Computed values

F-modified Ge(100) (12.5 F atoms/nm² added to the clean p(2×2) buckled-dimer surface), recoil ejection of GeF from the surface, GeF launched outward along the surface normal as a whole with 5.754 eV, one trajectory, 2 Ge-Ge and 2 Ge-F bonds to the substrate, Ge 1.73 Å under the highest atom, 1.28 nm² surface cell, 0 K by r2SCAN molecular dynamics -> restoring force on the GeF group at t = 147.75 fs 0.39 eV/Å, restoring force on the GeF group at t = 177.17 fs 0.35 eV/Å